We ran transition-state theory on optB88-vdW//r²SCAN+rVV10 on the reaction Mo(cht)(CO)3 → C10H7MoO3* + H* (by C-H scission; Mo(cht)(CO)3 = tricarbonyl(cycloheptatriene)molybdenum) on clean Cu(111) surface (0.88 nm² supercell, gas pressure 10 Pa) (remark: r2SCAN+rVV10 missed its lab check on sticking probabilities; crowded by its periodic images; the adsorbed molecule has a nearly broken bond) and found that its Arrhenius activation energy referenced to the adsorbed state at 250 °C is 0.69 eV and its log10 of the rate constant from the adsorbed state in s⁻¹ at 250 °C is 6.7. We ran HSE06-D3(BJ)//r²SCAN+rVV10 on the reaction H* + H* → H2(g) (recombinative desorption) at neighbouring atoms of two dimers in one row (Si-H and Ge-H) on otherwise clean Si0.5Ge0.5(001)-2×1, strained to the lattice of Si (−2.0%) (2.36 nm² cell) (remark: not checked against measurements; its electronic state is in doubt; one random arrangement of the alloy) and found that its reaction energy to the separated products is 1.28 eV and its reaction energy to the adsorbed products, before desorption is 1.51 eV. We ran r²SCAN+rVV10 on w-Al₀.₆₇Sc₀.₃₃N with Zn at 18.8% of the metal sites and charge-balancing vacancies at 6.25% of the N sites (zero stress, one Al₂₃Sc₁₆Zn₉N₄₅ special quasirandom structure (SQS)) (remark: this method missed its lab check) and found that its electronic dielectric constant in the basal plane is 5.27 and its ε∞,∥ is 5.66. When the gas-phase reaction SiMe2(NMe2)2 + H2O → SiMe2(NMe2)(OH) + HNMe2 is calculated with CCSD(T)//PBE0-D3(BJ) (remark: not checked against measurements), the reaction enthalpy ΔHr at T = 298 K is -42.0 kJ mol⁻¹. When O-site F in amorphous In-Ga mixed oxide ([In]:[Ga] = 1:5) (charge -1, as a fluoride ion, with two electrons trapped near it, with F bonded to Ga at 1.84 Å, In at 2.27 Å) is calculated with r2SCAN (remark: a learned potential made the glass), the highest local vibrational mode frequency of the defect (harmonic, frozen host) is 470 cm⁻¹ and the Bader charge on that F atom is -0.78 e. We ran CCSD(T)//ωB97X-D3(BJ) on the dipolar dissociation (DD) channel e⁻ + HfF₂(NH₂) → [NH₂]⁻ + [HfF₂]⁺ + e⁻ (gas phase) (remark: not checked against measurements) and found that its thermodynamic threshold energy at 0 K is 11.38 eV. We ran PBE0-D3(BJ)//ωB97X-D3(BJ) on the gas-phase dissociative electron attachment e⁻ + WF5(NHtBu) → WF4(NHtBu)⁻ + F (remark: not checked against measurements) and found that its thermodynamic threshold energy at 0 K is 2.91 eV. When the gas-phase dissociation Si(SiMe3)Cl2 → SiCl2 + SiMe3 is calculated with PBE0-D3(BJ)//ωB97X-D3(BJ) (remark: not checked against measurements), the bond strength (BDE, 0 K) is 1.94 eV. When the reaction MoCl5 → MoCl4* + Cl* at a full inhibitor layer of (dimethylamino)trimethylsilane (bound by SiMe3(NMe2) → SiC5H14N* + ½ H2; 1.9 per nm²), less one molecule per cell, on clean Ru(0001) surface (1.57 nm² supercell, gas pressure 10 Pa) is calculated with transition-state theory on optB88-vdW//r²SCAN+rVV10 (remark: not checked against measurements; its electronic state is in doubt; other bonds change too; the product can fall back, so it assumes a further step that takes 1 s; with estimated vibrations), the log10 of the net turnover frequency in s⁻¹ at 250 °C, neglecting competing reactions is 2.5, the log10 of the net turnover frequency in s⁻¹ at 400 °C, neglecting competing reactions is 2.1 and the log10 of the net turnover frequency in s⁻¹ at 550 °C, neglecting competing reactions is 1.8. When CH₃N(CH₃)CH₂C(CH₃)O/NiSi(111) with mixed Ni/Si termination is calculated with rev-vdW-DF2, the ZPE change on adsorption is 0.11 eV, the adsorbate net charge from Bader charge analysis is -1.41 e, the work function change upon adsorption at one adsorbate per 1.16 nm² is -1.22 eV and the highest harmonic vibrational frequency of the adsorbate is 3064 cm⁻¹. We ran HSE06 on r²SCAN geometries on an O atom (bonded to 1 Ga and 3 Zn; 3.98 Å from the defect) at interstitial H (charge -1; as H on metal; nearest metals Zn at 1.7 Å, Zn at 1.8 Å, Zn at 1.9 Å, In at 3.3 Å and In at 3.3 Å) in amorphous InGaZnO_x (In/Ga/Zn molar ratio 5/1/3) (remark: such values missed their lab check; a learned potential made the glass; usually not the lowest form at this charge) and found that its ¹⁷O QCC (C_Q) is 2.05 MHz. When w-AlN:Y with Y at 8.33% of cation sites ((0001) monodomain film, in-plane biaxial strain -1%, a single quasi-random Al₄₄Y₄N₄₈ configuration) is calculated with LDA (remark: not checked against measurements), the e33 is 1.66 C m⁻², the e31 is -0.77 C m⁻², the e15 is -0.46 C m⁻² and the piezoelectric stress constant e31,f of a clamped thin film is -1.39 C m⁻². We ran r²SCAN ΔSCF on r²SCAN+rVV10 geometries on an F atom (bonded to Hf; one of 4 alike) of intact adsorbed HfF4 on α-cristobalite SiO2(101) with 2.4 OSiMe3 and 2.4 OH per nm² (coverage 0.61 per nm²) (remark: its lab check passed, but had no case like this; one of several forms of this termination) and found that its F 1s core-electron binding energy (CEBE) from the adsorbate-free substrate's vacuum level on a scale anchored to one measured line is 690.17 eV. When pyrite-type NiAs₂ in #205 (crystal structure from r2SCAN) is calculated with PBEsol, the G/A (ballistic) across (001) is 0.269 ×10¹⁵ S/m², the G/A (ballistic) across (110) is 0.269 ×10¹⁵ S/m² and the G/A (ballistic) across (111) is 0.269 ×10¹⁵ S/m². When CO/TiN(100) with mixed N/Ti termination is calculated with detailed balance with unit sticking on r²SCAN+rVV10//rev-vdW-DF2 (remark: the same calculation in rev-vdW-DF2 missed its lab check on binding energies), the common logarithm of the desorption rate coefficient k_des in s⁻¹ at 200 °C is 6.0, the common logarithm of the desorption rate coefficient k_des in s⁻¹ at 300 °C is 7.6 and the common logarithm of the desorption rate coefficient k_des in s⁻¹ at 400 °C is 8.7. When the electron-attachment-induced cleavage of vapor-phase SnH₂(C₂H₄) into neutral SnH(C₂H₄) and the atomic hydrogen anion is calculated with ωB97M-V//ωB97X-D3(BJ) (remark: not checked against measurements), the thermodynamic threshold energy at 0 K is 1.85 eV.